Computed values

The (010) surface plane of Cd₂Hg₂STe₃ [Cm, monoclinic] (11.2 Å thick layer) was studied in HISS (remark: doubtful: it includes the strain energy of another functional's geometry), where its surface energy equals 0.20 J/m². The (100) surface plane of ZrNb₂VN₄ [Imm2, orthorhombic] (4.5 Å thick layer) was studied in r2SCAN, where its density of states within about 0.2 eV of the Fermi level equals 0.739 states/eV per atom. Neutral aluminum on the lanthanum site (site 2 of 2) in La₂ScAlO₆ [R3, rhombohedral] (30-atom supercell) was studied in GW (G0W0 from HSE06), where its calculated widest gap near the Fermi level equals 5.850 eV and its calculated gap between filled and empty levels equals 5.850 eV. Within LDA, substitutional germanium on the gallium site in Heusler Co₂MnGa (1 in every 8 substituted) is found to have a density of states within about 0.4 eV of the Fermi level of 0.636 states/eV per atom, a spin polarisation near the Fermi level of 65.11 %, a net spin moment of the cell of 33.26 μB and a largest spin moment on one atom of 2.639 μB. Within PBEsol, Mg4SSe3 [Pmn21] is found to have a calculated widest gap near the Fermi level of 2.683 eV and a calculated gap between filled and empty levels of 2.683 eV. Within PBEsol, a neutral Sn vacancy (next to 3 Si and 1 Sn) in Si7Ge4Sn3 [Cm] (42-atom cell, from the pure elements) (remark: doubtful) is found to have a formation energy of 2.26 eV. Within DD-RSH-CAM, substitutional copper on the germanium site in post-perovskite MgGeO₃ (1 in every 6 substituted) is found to have a net spin moment of the cell of 3 μB and a largest spin moment on one atom of 1.286 μB. BaAs₂P [C2/m, monoclinic] was studied in r2SCAN0, where its calculated band gap equals 1.86 eV. Within HISS, the neutral gallium vacancy (site 3 of 6) in Ga₂NAs [Pm, monoclinic] (24-atom supercell) is found to have a density of states within about 0.4 eV of the Fermi level of 0.136 states/eV per atom. Within TASK, the (110) surface of CsRbTe3 [Cmc21] (6.8 Å film) is found to have an ionization energy of 3.85 eV. Within r2SCAN, the (001) surface plane of Ti₈Nb [I4/mmm, tetragonal] (8.0 Å thick layer) is found to have a mean distance to the nearest neighbour of 2.741 Å, a distance between the film's outermost nuclei of 5.919 Å and a shortest distance between two atoms of 2.699 Å. Within LDA, substitutional bismuth on the selenium site in PdSiS₂Se [C2/m, monoclinic] (1 in every 6 substituted) is found to have a net spin moment of the cell of 0.981 μB and a largest spin moment on one atom of 0.163 μB.